1. intermetallic Zr$_7$Pd$_{16}$TlGa$_8$ (Fm$\bar{3}$m, no. 225): PBEsol density 9.94 g cm⁻³, signed distance to the hull of all other phases (positive above) 90 meV atom⁻¹, total DOS at the Fermi energy 0.63 per eV per atom
2. lanthanum copper scandium oxide (La$_3$Cu$_{28}$ScO$_{48}$) (R3, no. 146): r2SCAN+U density 6.49 g cm⁻³, signed distance to the hull of all other phases (positive above) 102 meV atom⁻¹
3. thallium tungsten oxide (Tl$_2$WO$_4$) (C2, no. 5): r2SCAN density 7.90 g cm⁻³, signed distance to the hull of all other phases (positive above) -36 meV atom⁻¹, crystal binding energy relative to isolated atoms 5.12 eV per atom; vs experiment: Tl2WO4 (hexagonal): density = 7.854 g/cm³
4. intermetallic PaSc$_3$ (P6$_3$/mmc, no. 194), no spin: r2SCAN density 6.14 g cm⁻³, crystal binding energy relative to isolated atoms 4.41 eV per atom, total DOS at the Fermi energy 1.401 per eV per atom
5. Sr$_3$Fe$_2$O$_4$Cl$_2$ (I4/mmm, no. 139): r2SCAN density 4.66 g cm⁻³, signed distance to the hull of all other phases (positive above) 76 meV atom⁻¹, crystal binding energy relative to isolated atoms 5.02 eV per atom
6. scandium nitride (Sc$_2$N) (R$\bar{3}$m, no. 166): r2SCAN density 3.60 g cm⁻³, signed distance to the hull of all other phases (positive above) 49 meV atom⁻¹, crystal binding energy relative to isolated atoms 5.70 eV per atom, total DOS at the Fermi energy 0.74 per eV per atom
7. BaCa7Hf12O32 (Cm): r2SCAN density 6.83 g cm⁻³, signed distance to the hull of all other phases (positive above) 76 meV atom⁻¹, crystal binding energy relative to isolated atoms 7.15 eV per atom
8. As$_2$Te$_2$Se (R$\bar{3}$m, no. 166): r2SCAN+rVV10 density 6.03 g cm⁻³, signed distance to the hull of all other phases (positive above) 2 meV atom⁻¹, crystal binding energy relative to isolated atoms 2.82 eV per atom